formula, space group, method, share of the lattice thermal conductivity that is tunnelling between modes at 300 K by the Boltzmann equation in r2SCAN [%], mean lattice thermal conductivity at 300 K by the Boltzmann equation in r2SCAN [W/(m K)]
Sr2MgUO6, P2_1/c, Boltzmann equation in r2SCAN, 13, 3.39